The Liᵢ⁰ defect in monoclinic ordered Ge₀.₂Si₀.₈C (C2) (40-atom host supercell, chemical potentials taken from the elemental phases) was studied in BLYP (remark: doubtful: it includes the strain energy of another functional's geometry), where its formation energy equals 2.8 eV.
Within DFT-r2SCAN, the Sn_Ge⁰ defect (site 2 of 3) in monoclinic Ge₃Si₁₀Sn (Cm) (28-atom host supercell, chemical potentials taken from the elemental phases) (remark: doubtful: it includes the strain energy of another functional's geometry) is found to have a formation energy of 0.4 eV.
Within DFT-r2SCAN, the v_O⁰ defect (next to 1 Sn and 3 Zn) in rhombohedral CdO₈Sn₂Zn₃ (R3̄m) (28-atom host supercell, chemical potentials taken from the elemental phases) is found to have a formation energy of 3.0 eV.
Within DFT-PBEsol, the In_P⁰ defect in orthorhombic AsBInP (Pmm2) (32-atom host supercell, chemical potentials taken from the elemental phases) is found to have a formation energy of 1.2 eV.